- Pb8S4SeTe3 (No. 2), neutral point defect Se_Pb (site 1 of 4), relative to the pure elements, supercell of 32 atoms: r2SCAN+rVV10 (remark: doubtful: it includes the strain energy of another functional's geometry) formation energy 2.24 eV
- CuCoCr4S8 (No. 216), neutral point defect Cu_i, relative to the pure elements, supercell of 28 atoms: PET-OMat-S (machine-learned potential) formation energy 0.87 eV
- Cs2TlTiCl6 (No. 148), neutral point defect V_Cs, relative to the pure elements, supercell of 30 atoms: PET-OMat-S (machine-learned potential) formation energy 2.53 eV
- Ca3Cu2Mn2Sb4 (No. 164), neutral point defect Sb_i, relative to the pure elements, supercell of 33 atoms: MACE-MPA-0 (machine-learned potential) formation energy -0.47 eV
- LaPdIn4Ga2 (P4/mmm), neutral C interstitial, 32-atom cell, from the pure elements: DFT-PBEsol formation energy 2.90 eV
- CoTeI (No. 59), neutral point defect I_Te, relative to the pure elements, supercell of 24 atoms: DFT-r2SCAN (remark: doubtful: it includes the strain energy of another functional's geometry) formation energy 0.10 eV
- ZrTiSe2Te2, neutral point defect V_Se in a sheet, relative to the pure elements, supercell of 36 atoms: DFT-HSE06 (remark: doubtful: it includes the strain energy of another functional's geometry) formation energy 2.72 eV
- BaCaGa2Si2 (No. 194), neutral point defect Ga_Si, relative to the pure elements, supercell of 36 atoms: DFT-HSE06 (remark: doubtful: it includes the strain energy of another functional's geometry) formation energy -0.18 eV
- LiH2SeI (Pmma), neutral H vacancy, 40-atom cell, from the pure elements: DFT-HSE06 formation energy 1.07 eV
- TaTi5C4Si2 (No. 164), neutral point defect V_Si, relative to the pure elements, supercell of 48 atoms: DFT-HSE06 (remark: doubtful: it includes the strain energy of another functional's geometry) formation energy 2.25 eV
- Mg2La3Ga9 (C2/m), neutral Ga vacancy (12-fold site), 28-atom cell, from the pure elements: PET-MAD-S 1.6 (machine-learned potential) formation energy 1.10 eV
- Ti4PdS8 (F-43m), neutral Pd vacancy, 52-atom cell, from the pure elements: DFT-PBEsol formation energy 0.22 eV
- Y2Ge (No. 157), neutral point defect V_Ge (site 2 of 2), Y-rich environment, 27 atoms per supercell: DFT-HSE06 (remark: doubtful: it includes the strain energy of another functional's geometry) formation energy 0.97 eV
- orthorhombic La2CoO4, neutral point defect V_O (6-fold site), relative to the pure elements, supercell of 28 atoms: BEEF-vdW (remark: doubtful: it includes the strain energy of another functional's geometry) formation energy 3.76 eV
- Mg2La (P63/mmc), neutral Mg vacancy (site 1 of 2), 36-atom cell, La-rich: rev-vdW-DF2 (remark: doubtful: it includes the strain energy of another functional's geometry) formation energy 1.15 eV
- Sc5Sb4Se (No. 71), neutral point defect Sc_i, relative to the pure elements, supercell of 30 atoms: MS1 (remark: doubtful: it includes the strain energy of another functional's geometry) formation energy 3.16 eV
- Hf4NbN4 (No. 87), neutral point defect V_Nb, relative to the pure elements, supercell of 36 atoms: DFT-r2SCAN formation energy 1.80 eV
- Hf3Co2NiSi3 (No. 156), neutral point defect V_Hf (next to 3 Co, 1 Ni and 6 Si), relative to the pure elements, supercell of 36 atoms: r2SCAN+rVV10 (remark: doubtful: it includes the strain energy of another functional's geometry) formation energy 2.67 eV
- Hf2CN (No. 160), neutral point defect V_Hf (next to 1 C and 3 N), relative to the pure elements, supercell of 28 atoms: vdW-DF3-opt1 (remark: doubtful: it includes the strain energy of another functional's geometry) formation energy 4.28 eV
- Hf4S2Se5Te (Pm), neutral Te vacancy, 48-atom cell, from the pure elements: rVV10 (remark: doubtful) formation energy 2.27 eV
- WTi2IrO8 (Cmm2), neutral Ti vacancy (site 2 of 2), 24-atom cell, from the pure elements: DFT-PBEsol (remark: doubtful: the cell isn't fully relaxed) formation energy 7.91 eV
- Bi2Sb2Se3Te3, neutral point defect Sb_Te (3-fold site) in a sheet, relative to the pure elements, supercell of 20 atoms: SevenNet-l3i5 (machine-learned potential) formation energy 0.69 eV
- MoCoP (Pnma), neutral P vacancy, 24-atom cell, from the pure elements: r2SCAN+rVV10 formation energy 3.62 eV
- FeCoAl (P3m1), neutral Fe-on-Co antisite (14-fold site), 36-atom cell, from the pure elements: SevenNet-0 (machine-learned potential) formation energy 0.32 eV
- MgHf3Pd12 (No. 123), neutral point defect V_Hf (site 2 of 2), relative to the pure elements, supercell of 32 atoms: DFT-r2SCAN formation energy 5.32 eV
- GeAl2O4 (Ama2), neutral Al-on-Ge antisite, 42-atom cell, from the pure elements: DFT (LDA) (remark: doubtful: it includes the strain energy of another functional's geometry) formation energy -1.17 eV
- Ba2SrAg6 (No. 162), neutral point defect H_i, relative to the pure elements, supercell of 27 atoms: DFT-HSE06 (remark: doubtful: it includes the strain energy of another functional's geometry) formation energy 0.06 eV
- Pt2B (No. 70), neutral point defect V_Pt, B-rich environment, 24 atoms per supercell: DFT-r2SCAN formation energy 1.18 eV
- AlSeO4F (No. 2), neutral point defect O_i, relative to the pure elements, supercell of 28 atoms: optPBE-vdW (remark: doubtful: it includes the strain energy of another functional's geometry) formation energy 2.47 eV
- ordered W0.25Mo0.75 (No. 223), neutral point defect Mo_W, W-rich environment, 32 atoms per supercell: r2SCAN+SOC (remark: doubtful: it includes the strain energy of another functional's geometry) formation energy -0.11 eV
- Ba2P7I (No. 11), neutral point defect V_P (site 5 of 5), relative to the pure elements, supercell of 40 atoms: DFT-PBEsol formation energy 2.23 eV
- SrN6 (No. 70), neutral point defect V_N (3-fold site), N-rich environment, 56 atoms per supercell: SevenNet-0+D3(BJ) (machine-learned potential) (remark: doubtful) formation energy -0.47 eV